Calculated properties

Task: estimate the HSE06 on r2SCAN geometries result for an In atom (bonded to 5 O at 2.08 to 2.21 Å) in amorphous form of InGaZnO4 (pristine, quenched model 7) (remark: such values missed their lab check, which had only other elements; a learned potential made the glass).
Answer: quadrupole coupling C_Q of ¹¹⁵In 304 MHz